{"compound": "TiHfCN", "space_group": "R3m", "method": "DFT-PBEsol", "lattice parameter along the a axis [Å]": 3.124, "unit cell dimension c [Å]": 15.25, "theoretical density [g/cc]": 9.756, "⟨d_NN⟩ [Å]": 2.186}
{"compound": "AgCrSeTe", "space_group": "R3m", "system": "-1.5% biaxial strain parallel to (0001)", "method": "DFT-PBEsol", "lattice parameter along the a axis [Å]": 3.762, "unit cell dimension c [Å]": 21.50, "theoretical density [g/cc]": 6.926, "⟨d_NN⟩ [Å]": 2.603, "minimum distance from Ag to its nearest neighbors [Å]": 2.650, "longest center-to-vertex distance in the Ag coordination polyhedron [Å]": 3.001}